{"formula": "monoclinic hafnia", "case": "H_i-S_O associate", "xc": "HSE06 hybrid DFT", "remark": "a level of S_O–H_i may be missing", "transition level above valence band (+3/+1) [eV]": 1.83, "transition level below conduction band (+3/+1) [eV]": 3.86, "transition level above valence band (+1/-1) [eV]": 4.05, "transition level below conduction band (+1/-1) [eV]": 1.64}
{"formula": "CoPd8", "sg": "I4/mmm", "case": "(110) surface plane, terminated by 3 Pd over CoPd2", "xc": "r2SCAN meta-GGA", "surface energy [J/m2]": 1.68}